Simulation summary

| formula | case | theory | remark | result |
|---|---|---|---|---|
| the gas-phase protolysis Sc(CH3O)Br2 + CH3OH → Sc(CH3O)2Br + HBr | - | PW6B95-D3(BJ)//ωB97X-D3(BJ) | the same calculation in ωB97M-V missed its lab check on transition metals' reaction enthalpies | reaction enthalpy ΔHr (298 K) 29.9 kJ mol⁻¹ |
| hydroxylated monoclinic HfO2(001), with 7.6 bridging OH per nm² | N atom (in C11H24N3Zr; bonded to 2 C and Zr, and to Hf of the surface) of reacted ZrCp(NMe2)3 (turned into C11H24N3Zr (with H from the slab, on Hf and O)), coverage 0.95 per nm² | r2SCAN+rVV10 | other products may be lower | r(N-C) 1.47 angstrom; r(N-Zr) 2.25 angstrom; adsorbate–surface N–Hf bond length 2.37 angstrom; height above the topmost non-hydrogen atom of the adsorbate-free surface 1.2 angstrom |